Calculated properties

We ran r2SCAN+rVV10 on ScSeBr (space group R3m) and found that its calculated electronic band gap is 2.34 eV.
We ran r2SCAN+U on RuVO₅ (space group Cmcm) and found that its calculated electronic band gap is 0.60 eV.
We ran r²SCAN on ReOsIr (space group Pnma) and found that its calculated electronic band gap is 0.00 eV.
When LaOF (space group P4/nmm) is calculated with HSE, the calculated electronic band gap is 3.80 eV.
When RbBiSe₂ (space group R3̄m) is calculated with HSE, the calculated electronic band gap is 1.71 eV.
We ran HSE on LuAgSe₂ (space group P2₁2₁2₁) and found that its calculated electronic band gap is 2.08 eV.
When HgTl₂O (space group R3̄m) is calculated with HSE06+D3, the calculated electronic band gap is 0.15 eV.
When LiBi₂SbO₆ (space group C2/c) is calculated with HSE, the calculated electronic band gap is 4.43 eV.
We ran r²SCAN on RbMn₄AsSe₃ (space group Amm2) and found that its calculated electronic band gap is 1.41 eV.
We ran HSE on BaSO₄ (space group C2/c) and found that its calculated electronic band gap is 7.75 eV.
We ran HSE on CaMg5N4 (space group P-3m1) and found that its calculated electronic band gap is 2.97 eV.
We ran HSE on Rb3GaP2 (space group Immm) and found that its calculated electronic band gap is 1.40 eV.